{"formula": "Si2CGe", "sg": "P3m1", "xc": "GGA-PBE", "lattice constant a [Å]": 3.463, "lattice constant c [Å]": 5.949}
{"formula": "Cu2ZnSnSe4", "sg": "I-42m", "xc": "GGA-PBE", "lattice constant a [Å]": 5.775, "lattice constant c [Å]": 11.52, "experiment": "a = 5.681, c = 11.34 Å (stannite, 300 K)"}
{"formula": "Ba2SrSn3O9", "sg": "P-3m1", "xc": "GGA-PBE", "lattice constant a [Å]": 5.890, "lattice constant c [Å]": 7.205}
{"formula": "Ge7Si", "sg": "P3m1", "case": "As substituting for Si, 1 in 4", "xc": "GGA-PBE", "lattice constant a [Å]": 4.075, "lattice constant c [Å]": 13.22, "mean distance from the doped site to its 4 nearest neighbours [Å]": 2.565, "change in volume per atom [%]": 1.210}
{"formula": "CeAl2", "sg": "Fd-3m", "case": "Sn substituting for Al, 1 in 16", "xc": "GGA-PBEsol", "lattice constant a [Å]": 7.905, "mean distance from the doped site to its 6 nearest neighbours [Å]": 2.874, "change in volume per atom [%]": 1.615}
{"formula": "PbSn4Se5", "sg": "I4/mmm", "case": "point defect Ga_Sn (site 1 of 2), dopant: Ga, 12.5%", "xc": "GGA-PBEsol", "lattice constant a [Å]": 4.209, "lattice constant c [Å]": 29.67, "mean distance from the doped site to its 6 nearest neighbours [Å]": 2.962, "change in volume per atom [%]": -1.583}
{"formula": "face-centered cubic Ru", "case": "point defect Co_Ru, substituted fraction x = 1/27", "xc": "GGA-PBE", "lattice constant a [Å]": 3.800, "mean distance from the doped site to its 12 nearest neighbours [Å]": 2.676, "change in volume per atom [%]": -0.798}
{"formula": "SnSi2O6", "sg": "C222", "xc": "GGA-PBEsol", "lattice constant a [Å]": 5.213, "lattice constant b [Å]": 9.537, "lattice constant c [Å]": 5.867, "density [g/cm³]": 3.084, "mean distance to the nearest neighbour [Å]": 1.652, "mean distance from Si to its 4 nearest neighbours [Å]": 1.618}